At the HISS level, F_O in amorphous In-Ga oxide (In:Ga = 2:1) (O site with Ga–O = 1.84 Å and In–O = 2.11, 2.20 Å before defect formation) (remark: a learned potential made the glass; not checked against measurements; one site in one model) shows an energy of reaction of ½F₂ with the oxygen vacancy of charge 0 to give a filled site of charge +1 (Fermi level at the bottom of the conduction band, negative if energetically favourable) of -4.87 eV and an energy of reaction of ½F₂ with the oxygen vacancy of charge +2 to give a filled site of charge +1 (Fermi level at the bottom of the conduction band, negative if energetically favourable) of -3.90 eV.
According to LAK, Pd5Ga3 (space group Pbam) (r2SCAN structure, axes c < a < b) has a ρλ along the a axis at constant λ of 19.3 ×10⁻¹⁶ Ω m², a ρ₀λ product along b (constant mean free path approximation) of 20.0 ×10⁻¹⁶ Ω m², a ρ₀λ product along c (constant mean free path approximation) of 14.4 ×10⁻¹⁶ Ω m² and a resistivity times electron mean free path (same λ for all states, from the directional mean of the conductivity) of 17.5 ×10⁻¹⁶ Ω m².
According to optB88-vdW//rev-vdW-DF2, the reaction Al(hfac)I2* → Al(hfac)I* + I* on Al-terminated θ-CuAl2(001) (hfac: hexafluoroacetylacetonate) (remark: the same calculation in rev-vdW-DF2 missed its lab check; an adsorbate has partly split; an earlier saddle may be higher; the top lies below the separated reactants or products) has an E_TS − E_IS, with the adsorbed reactant as initial state of -0.02 eV.
At the B2GP-PLYP-D3(BJ)//ωB97X-D3(BJ) level, the gas-phase dissociative ionization e⁻ + InH2(tBu) → InH(tBu) + H⁺ + 2 e⁻ (remark: not checked against measurements) shows a thermodynamic threshold energy at 0 K of 16.42 eV.